Calculated properties

1. scheelite-type hafnium silicate: r2SCAN, of the electrons alone, at long wavelengths refractive index n 2.006, optical birefringence 0.013
2. GaLiSi2O6 in Cc, monoclinic: r2SCAN, of the electrons alone refractive index n 1.406, optical birefringence 0.027